compound  space group  method  remark  result
GdRhSi  Pnma  r²SCAN  -  elastic constant C11 224 GPa; elastic constant C12 78.5 GPa; elastic constant C13 104 GPa; elastic constant C22 209 GPa; elastic constant C23 105 GPa; elastic constant C33 123 GPa
BOS  #1  r2SCAN+rVV10  -  me* 0.41 m0
MgGe₂Te₃  #71  r2SCAN+rVV10  -  conduction-band density-of-states effective mass 0.36 m0; effective density of states in the conduction band at 300 K 5.4e+18 per cm³; energy offset of the second conduction band from the first 2.55 eV; hole effective mass mh* 0.12 m0; hole density-of-states effective mass 0.34 m0; effective DOS Nv (T = 300 K) 5e+18 per cm³
Rh₆Zn₅Sb  #71  r²SCAN  -  elastic constant C44 106 GPa; elastic constant C55 60.0 GPa; elastic constant C66 106 GPa
CaBiCuSe₃  #11  r2SCAN+rVV10  -  mean Bader effective charge QB of Ca 1.51 e; mean Bader effective charge QB of Bi 1.21 e; mean Bader effective charge QB of Cu 0.28 e; mean Bader effective charge QB of Se -1.00 e
ilmenite-type ZnSiO3  R-3  r²SCAN  -  Bader volume averaged over Zn sites 8.7 Å^3; Bader volume averaged over Si sites 2.5 Å^3; Bader volume averaged over O sites 11.2 Å^3
Y₂Mg₂Pd₃  #12  r²SCAN  -  elastic constant C11 108 GPa; elastic constant C12 76.4 GPa; elastic constant C13 56.8 GPa; elastic constant C22 104 GPa; elastic constant C23 57.1 GPa; elastic constant C33 93.3 GPa
Fe₂Ga₃  #164  r²SCAN  -  400–700 nm absorption cross section per volume of a sphere in water in the small-particle limit 13 μm²/μm³; 700–1350 nm absorption cross section per volume of a sphere in water in the small-particle limit 4.7 μm²/μm³
SrPbGeO₄  #19  r²SCAN  -  Bader volume averaged over Sr sites 16.5 Å^3; Bader volume averaged over Pb sites 24.0 Å^3; Bader volume averaged over Ge sites 7.8 Å^3; Bader volume averaged over O sites 15.3 Å^3
Ca₅Ga₆O₁₄  #36  r²SCAN  -  number of electrons in occupied 4s states per Ga atom 0.5; occupied Ga 4s band centre relative to the VBM -5.02 eV; number of electrons in occupied 4p states per Ga atom 0.8; occupied Ga 4p band centre relative to the VBM -2.83 eV; number of electrons in occupied 2p states per O atom 5.1; occupied O 2p band centre relative to the VBM -1.64 eV
Sr₃P₆O₆N₈  #147  r2SCAN shifted to the HSE06 gap  -  zero-frequency electronic refractive index 1.85; electronic dielectric constant 3.43; n(589 nm) 1.88; Δn (long-wavelength limit) 0.007; 589 nm birefringence 0.010; Abbe coefficient 56
TaVMo14  Cmmm  r²SCAN  -  400–700 nm absorption cross section per volume of a sphere in water in the small-particle limit 9.4 μm²/μm³; 700–1350 nm absorption cross section per volume of a sphere in water in the small-particle limit 4.0 μm²/μm³
Sr3O2(AsO4)  Cmc21  r²SCAN  -  bulk modulus K 62 GPa
Ba₃AgAu₃  #44  r²SCAN  -  g(EF) 0.65 per eV per atom
C₄H₁₂N₂O₁₀P₂V₂  #14  r2SCAN+U+rVV10 shifted to the HSE06 gap  -  direct-transition absorption onset at α = 1 × 10⁴ cm⁻¹ 3.95 eV; calculated E_onset − Eg 0.01 eV; direct-transition absorption onset at α = 10 × 10⁴ cm⁻¹ 6.41 eV; 589 nm absorption coefficient due to k-conserving transitions 0.00 per μm; ideal solar cell efficiency η (thickness L = 0.5 μm, direct absorption) 0.0 %
Mg₅Ga₂Bi  #140  r²SCAN  metallic, and in good metals electrons carry most of the heat  K/μ 3.52; longitudinal acoustic velocity 3.14 km s⁻¹; S-wave velocity VS 1.43 km s⁻¹; vm 1.61 km s⁻¹; Debye temperature θD 170 K; minimum lattice thermal conductivity κ_min 0.42 W/(m K)
Ag₂PbCuF₈  #2  r²SCAN  -  effective hole mass 2° away from the [10−1] direction 1.6 m0; effective hole mass 25° away from the [101] direction 5.6 m0; hole effective mass mh* at 3° from the b* axis 19 m0
Sr2Pt4Ga3P  P-4m2  r²SCAN  -  R(450 nm) 50 %; R(550 nm) 59 %; R(633 nm) 64 %; R(650 nm) 63 %
B2SeS2  I41md  r²SCAN  -  bulk modulus K 77 GPa
microcline (KAlSi₃O₈)  -  r2SCAN with spin–orbit coupling  -  valence-band spin-splitting energy 0.00 meV; valence-band linear Rashba/Dresselhaus spin-splitting coefficient 0.00 eV Å; conduction-band spin splitting 0.00 meV; spin-splitting coefficient α for conduction electrons 0.00 eV Å
ZrCuIn  #189  r²SCAN  -  mean ε2 over 800–2500 nm (interband only, no Drude term) 39
Ra₂BiAt  #166  r2SCAN shifted to the HSE06 gap with spin–orbit coupling  -  zero-frequency electronic refractive index 2.78; electronic dielectric constant 7.75; n(589 nm) 2.84; Δn (long-wavelength limit) 0.075; 589 nm birefringence 0.512; direct-transition absorption onset at α = 1 × 10⁴ cm⁻¹ 0.87 eV
Al(SeH)Se  #28  r2SCAN+rVV10  -  calculated band gap Eg 3.3 eV
MgSn₂  #166  r²SCAN  -  density of states at the Fermi energy including spin-orbit interaction 0.30 per eV per atom